[LAK on r²SCAN geometries] amorphous In-Ga-Zn oxide (In:Ga:Zn = 2:2:1), O atom (bonded to 3 Ga; 2.99 Å from the defect) at interstitial H (charge +1; as a hydroxyl; nearest metals Ga at 2.5 Å, Ga at 2.5 Å, In at 2.6 Å, Ga at 2.7 Å and In at 3.1 Å) (remark: such values missed their lab check; a learned potential made the glass): C_Q(¹⁷O) = 4.48 MHz
[LAK on r²SCAN geometries] non-crystalline In–Ga–Zn oxide with [In]:[Ga]:[Zn] = 2:1:2, O atom (bonded to 1 Ga and 3 Zn; 3.46 Å from the defect) at an O vacancy holding two H (charge +2; as one H on metal and a hydroxyl; the missing O was bonded to 3 In and 1 Ga; nearest metals Ga at 1.8 Å, In at 2.3 Å, In at 2.5 Å, In at 2.5 Å and Ga at 3.6 Å) (remark: such values missed their lab check; a learned potential made the glass): C_Q(¹⁷O) = -1.77 MHz
[LAK on r²SCAN geometries] amorphous InGaZnO4, O atom (bonded to 2 In and 1 Ga; to 2 In, 1 Ga and 1 Zn without the defect; 2.52 Å from the defect) at an O vacancy holding one H (charge -1; as H on metal; the missing O was bonded to 2 Ga and 1 Zn; nearest metals In at 2.0 Å, In at 2.1 Å, In at 2.4 Å, Ga at 2.8 Å and Ga at 3.5 Å) (remark: such values missed their lab check; a learned potential made the glass; it may ionize in a larger cell; metals trap two of the electrons, and in HSE06 such forms are almost never as stable as charge +1): C_Q(¹⁷O) = 5.11 MHz
[r²SCAN with semicore states] amorphous In-Ga-Zn oxide (In:Ga:Zn = 1:3:2), O atom (bonded to 2 Ga and 1 Zn at 1.88 to 1.98 Å), defect-free, quenched sample 2 (remark: such values missed their lab check; a learned potential made the glass): C_Q(¹⁷O) = 4.53 MHz
[LAK on r²SCAN geometries] non-crystalline In–Ga–Zn oxide with [In]:[Ga]:[Zn] = 5:1:6, O atom (bonded to 2 In and 2 Zn; 3.09 Å from the defect) at an O vacancy (charge 0; the missing O was bonded to 2 In and 2 Zn; nearest metals In at 1.4 Å, Zn at 2.2 Å, Zn at 2.6 Å, Zn at 2.6 Å and In at 2.7 Å) (remark: such values missed their lab check; a learned potential made the glass): C_Q(¹⁷O) = 2.65 MHz
[r²SCAN] a-GaZnO (Ga:Zn = 1:2), O atom (bonded to 3 Zn; 3.76 Å from the defect) at an O vacancy holding two H (charge +2; as one H on metal and a hydroxyl; the missing O was bonded to 1 Ga and 3 Zn; nearest metals Ga at 1.9 Å, Zn at 1.9 Å, Zn at 2.1 Å, Zn at 2.8 Å and Zn at 3.3 Å) (remark: such values missed their lab check; a learned potential made the glass): C_Q(¹⁷O) = 3.80 MHz, asymmetry parameter of the nuclear quadrupole interaction = 0.32
[LAK on r²SCAN geometries] amorphous In-Ga-Zn oxide (In:Ga:Zn = 1:1:2), O atom (bonded to 1 In and 3 Zn; 3.86 Å from the defect) at interstitial H (charge +1; as a hydroxyl; nearest metals Zn at 2.2 Å, Zn at 2.5 Å, In at 2.6 Å, In at 2.8 Å and In at 2.8 Å) (remark: such values missed their lab check; a learned potential made the glass): C_Q(¹⁷O) = -2.48 MHz
[HSE06 on r²SCAN geometries] amorphous In-Ga-Zn oxide (In:Ga:Zn = 3:1:2), O atom (bonded to 1 In and 3 Zn; 3.07 Å from the defect) at interstitial H (charge -1; as H on metal; nearest metals Zn at 1.6 Å, Zn at 1.7 Å, Ga at 3.1 Å, In at 3.3 Å and In at 3.3 Å) (remark: such values missed their lab check; a learned potential made the glass; usually not the lowest form at this charge): C_Q(¹⁷O) = -2.15 MHz
[r²SCAN with semicore states] non-crystalline In–Ga–Zn oxide with [In]:[Ga]:[Zn] = 1:1:4, O atom (bonded to 3 In and 1 Zn at 2.05 to 2.16 Å), defect-free, quenched sample 4 (remark: such values missed their lab check; a learned potential made the glass): C_Q(¹⁷O) = 2.36 MHz
[r²SCAN] a-GaZnO (Ga:Zn = 1:5), O atom (bonded to 1 Ga and 3 Zn; 3.14 Å from the defect) at interstitial H (charge -1; as H on metal; nearest metals Zn at 1.6 Å, Zn at 1.7 Å, Zn at 2.2 Å, Zn at 2.8 Å and Zn at 3.2 Å) (remark: such values missed their lab check; a learned potential made the glass; usually not the lowest form at this charge; includes a lasting rearrangement of the glass): C_Q(¹⁷O) = 2.83 MHz, asymmetry parameter of the nuclear quadrupole interaction = 0.09
[r²SCAN] a-GaZnO (Ga:Zn = 1:1), O atom (bonded to 1 Ga and 2 Zn; 3.94 Å from the defect) at interstitial H (charge +1; as a hydroxyl; nearest metals Zn at 2.4 Å, Zn at 2.4 Å, Zn at 2.5 Å, Ga at 2.6 Å and Ga at 2.7 Å) (remark: such values missed their lab check; a learned potential made the glass; includes a lasting rearrangement of the glass): C_Q(¹⁷O) = 5.24 MHz, asymmetry parameter of the nuclear quadrupole interaction = 0.35
[HSE06 on r²SCAN geometries] amorphous In-Ga-Zn oxide (In:Ga:Zn = 3:1:1), O atom (bonded to 2 In and 2 Ga; 2.84 Å from the defect) at an O vacancy holding one H (charge +1; as H on metal; the missing O was bonded to 3 In; nearest metals In at 2.1 Å, In at 2.1 Å, In at 2.1 Å, Ga at 3.5 Å and In at 3.8 Å) (remark: such values missed their lab check; a learned potential made the glass): C_Q(¹⁷O) = 4.38 MHz